DFT results

Formula, System, Method, Remark, Log10 of the uptake rate on Mo(110) over that on ZrO2 (250 °C), Log10 of the uptake rate on Mo(110) over that on ZrO2 (400 °C), Log10 of the uptake rate on Mo(110) over that on ZrO2 (550 °C)
adsorbate-free Mo(110) paired with hydroxylated monoclinic-phase ZrO₂(1̄11) bearing 4.5 bridging OH per square nanometre, "initial uptake of MoO2Cl2 after the inhibitor acetylacetone (enol) (100 Pa; a layer with a one-molecule gap in each cell wherever it stays), precursor partial pressure 10 Pa", transition-state theory on r2SCAN+rVV10 (no better than guessing on published processes), "this method missed its lab check on sticking probabilities; first steps on ideal surfaces, not a film's selectivity; this approach missed its lab check on selectivity; uptake on Mo(110) may be too high; uptake on ZrO2 is rough", 0.0, 0.0, 0.0